With r²SCAN, we obtain for monoclinic Hf2GeO6 in C2/c, #15 a density ρ of 8.95 g/cm^3 and an energy of cohesion of 6.86 eV atom⁻¹.

Calculations on BaAu3Al2 in P6/mmm (no spin) with r²SCAN yield a density ρ of 10.07 g/cm^3, an energy of cohesion of 3.84 eV atom⁻¹ and a density of states at the Fermi level of 0.405 per eV per atom.